Task: estimate the r2SCAN+rVV10 result for a free-standing (100) film of 6 cation layers cut from polar orthorhombic (Pca21) Hf0.5Zr0.5O2 (polar axis c, Hf and Zr in alternate planes, 1×2 cell, bare, doped with 1 Ba for Hf and 1 O vacancy per 51 Å² cell, dopants in the middle layers) (remark: not checked against measurements).
Answer: mean effective coordination number of Ba 6.9, mean bond length of Ba 2.604 Å, mean Bader charge of Ba 1.53 e, shortest distance from Ba to O vacancy 1.60 Å and mean change in the bond vectors far from the dopants 0.06 Å